Simulation summary

Ti4VMo3C4 (R3m, no. 160) / BEEF-vdW / formation energy -0.41 eV per atom
RuAgCu2 (Pmm2, no. 25) / r2SCAN+SOC / formation energy 0.36 eV per atom
BaNi3 (R-3m, no. 166) / DFT (LDA) / formation energy -0.03 eV per atom
ZnBiP (I212121, no. 24) / DFT (LDA) / formation energy 0.08 eV per atom
Pb2Si3C4Ge (I-4m2, no. 119) / DFT-PBEsol / formation energy 0.71 eV per atom
Zr2Ti2CoIrSi4 (C222, no. 21) / DFT-r2SCAN / formation energy -0.73 eV per atom
Y4ZrNbZn6 (C2/m) / DFT-HSE06 / formation energy -0.22 eV per atom
Y2AlC (R-3m) / rMS-RPBEl (remark: doubtful: it includes the strain energy of another functional's geometry) / formation energy -0.32 eV per atom
LaCuSi (I-4m2) / DFT-PBEsol / formation energy -0.57 eV per atom
BaAu2O2 (I41/amd, no. 141) / DFT-r2SCAN / formation energy -1.27 eV per atom
AgIn2AlF6 (Fm-3m) / DFT-HSE06 / formation energy -2.38 eV per atom
LiTiRhSi (F-43m, no. 216) / rSCAN / formation energy -0.84 eV per atom